Calculated properties

When Sr2CaPd7B2 (R-3m) is calculated with DFT-r2SCAN, the L* (CIELAB colour) is 77, the redness (a*) is -1, the CIE b* is 3 and the C* (CIELAB color) is 4. When Li3Cr2PaSe6 (C2/m) is calculated with DFT-r2SCAN, the N(E$_{F}$) with SOC is 0.29 per eV per atom.